First-principles data

Crystal & Case & Functional & Remark & Attempt frequency at 300 °C [s⁻¹] \\
\hline
inward hopping of P at the Si termination of tetragonal MoSi$_{2}$(112) & 1.2 P atoms/nm², from its most stable site on the surface to that up to 2.15 Å deep & rev-vdW-DF2 & not checked against measurements; the saddle leads to a state with a displaced host atom & 4.8e+12 \\